Computed values

Q: What does r2SCAN+rVV10 give for LaGaSe2 [Pm]?
A: The distance between the nearest gallium and selenium atoms is 2.47 Å and the distance between the nearest lanthanum and selenium atoms is 3.07 Å.

Q: What does r2SCAN meta-GGA give for Y2Mn4Co3C3 [C2/c]?
A: The distance between the nearest manganese and carbon atoms is 1.94 Å, the distance between the nearest yttrium and carbon atoms is 2.37 Å and the nearest-neighbour spacing d(Co–Co) is 2.58 Å.

Q: What does r2SCAN meta-GGA give for Sc6P2Te3S [C2/m]?
A: The distance between the nearest scandium and phosphorus atoms is 2.59 Å, the distance between the nearest scandium and sulfur atoms is 2.63 Å and the distance between the nearest scandium and tellurium atoms is 2.97 Å.

Task: estimate the r2SCAN+rVV10 result for C₁₈H₁₂Dy₂O₁₄ [P1̄].
Answer: distance between the nearest hydrogen and oxygen atoms 0.98 Å, distance between the nearest hydrogen and carbon atoms 1.08 Å, distance between the nearest carbon and oxygen atoms 1.25 Å, nearest-neighbour spacing d(C–C) 1.38 Å and distance between the nearest dysprosium and oxygen atoms 2.23 Å

Q: What does r2SCAN meta-GGA give for SmPdSb [P6₃/mmc]?
A: The distance between the nearest palladium and antimony atoms is 2.63 Å and the distance between the nearest samarium and antimony atoms is 3.29 Å.

Task: estimate the r2SCAN+rVV10 result for Rb₄La₃NpSe₈ [R3̄m].
Answer: distance between the nearest neptunium and selenium atoms 2.98 Å, distance between the nearest lanthanum and selenium atoms 3.02 Å and distance between the nearest rubidium and selenium atoms 3.44 Å

Q: What does r2SCAN meta-GGA give for Ba₂Si₂O₅(OH)₂·H₂O [Fdd2]?
A: The distance between the nearest hydrogen and oxygen atoms is 0.99 Å, the distance between the nearest silicon and oxygen atoms is 1.60 Å and the distance between the nearest barium and oxygen atoms is 2.62 Å.

Q: What does r2SCAN meta-GGA give for Mg₄Ag₅ [Immm]?
A: The distance between the nearest magnesium and silver atoms is 2.81 Å.

Task: estimate the r2SCAN meta-GGA result for Li₄Sm₃YSe₈ [R3̄m].
Answer: distance between the nearest lithium and selenium atoms 2.86 Å, distance between the nearest yttrium and selenium atoms 2.87 Å and distance between the nearest samarium and selenium atoms 2.91 Å

Q: What does r2SCAN meta-GGA give for MgAg₃Al₃ [R3̄]?
A: The distance between the nearest silver and aluminum atoms is 2.56 Å and the distance between the nearest magnesium and silver atoms is 2.73 Å.

Q: What does r2SCAN meta-GGA give for Ta₆FeGa₂ [P6̄2m]?
A: The distance between the nearest tantalum and iron atoms is 2.46 Å and the distance between the nearest tantalum and gallium atoms is 2.74 Å.

Q: What does r2SCAN meta-GGA give for BaCaRu2Ge2 [P4mm]?
A: The distance between the nearest ruthenium and germanium atoms is 2.47 Å, the distance between the nearest calcium and ruthenium atoms is 2.98 Å and the distance between the nearest barium and ruthenium atoms is 3.33 Å.